Calculated properties

triclinic ordered Ga0.5Al0.5As [P1], neutral vacant gallium site (site 1 of 2), supercell size: 32 atoms, reference: pure elements | r2SCAN meta-GGA | defect formation enthalpy ΔH_f 4.10 eV
Hf3MoN4 [Pmn21] | DFT-LDA | formation energy from the elements -1.57 eV/atom
cubic CoAl2O4 (cobalt aluminate) [Fd-3m], neutral vacant aluminum site, supercell size: 28 atoms, reference: pure elements | AM05 (remark: doubtful: it includes the strain energy of another functional's geometry) | defect formation enthalpy ΔH_f 7.00 eV
orthorhombic MoS8TiVW [Pmm2] | PET-MAD-S 1.6 (machine-learned potential) (remark: doubtful: it includes the strain energy of another functional's geometry) | formation energy from the elements -1.05 eV/atom
monoclinic ordered CoGe0.4Si0.6 [C2/m], (100) surface plane, film thickness 17.9 Å | GGA-PBEsol | magnetic moment 0.10 μ_B/atom
tetragonal TaAs (tantalum arsenide) [I41md] | GGA-PBE | cell volume per atom 17.6 A^3/atom
tetragonal GaNiRuTi [P4mm], (110) surface plane, film thickness 8.7 Å | PW91 | density of states within about 0.2 eV of the Fermi energy 0.500 states/eV per atom
monoclinic AgCCd2Cl [Pm], nickel substituting for silver, substituted fraction x = 1/6 | r2SCAN+rVV10 (remark: doubtful: it includes the strain energy of another functional's geometry) | energy of substitution 0.06 eV
CsCl-type iron monoaluminide, (110) surface plane, film thickness 10.1 Å | MS2 | magnetic moment 0.66 μ_B/atom
zinc-blende indium bismuthide, (110) surface plane, film thickness 12.1 Å | GGA-PBEsol | vacuum work function 4.15 eV
tetragonal Al2RhRu [P4/mmm] | PET-MAD-S 1.6 (machine-learned potential) | VRH shear modulus G 118.9 GPa | Young's modulus (Voigt–Reuss–Hill average) 297.3 GPa | mixing enthalpy with respect to Pm-3m RhAl and Pm-3m RuAl -49.79 meV/atom | Poisson's ratio (Voigt–Reuss–Hill average) 0.250 | isotropic aggregate V_P 6.645 km s⁻¹ | transverse elastic wave velocity in the polycrystal 3.835 km s⁻¹
monoclinic ordered Sn0.5Si0.5O2 [C2] | GGA-PBEsol | avg. distance from Si to its 4 NNs 1.623 Å
tetragonal Ag2MgS4Si [I-4], neutral silicon antisite on the sulfur site, supercell size: 32 atoms | GGA-PBEsol | M_tot per cell 1.998 μB | maximum site-projected spin moment 0.342 μB
tetragonal AsNa2SbZn2 [P4mm], neutral antimony antisite on the arsenic site, supercell size: 24 atoms | GGA-PBEsol | mean radial shift ⟨Δr⟩ of the defect's first neighbours (negative if inward) 0.047 Å | largest displacement magnitude among host-lattice atoms 0.163 Å
rhombohedral ordered Mg0.25Cd0.75Te [R3m], (11-20) surface plane, film thickness 4.6 Å | DFT-LDA | valence band maximum below the vacuum level 5.62 eV
monoclinic ordered Ga0.8Al0.2As [Cm], (010) surface plane, film thickness 8.2 Å | MACE-MPA-0 (machine-learned potential) | surface energy 0.58 J/m^2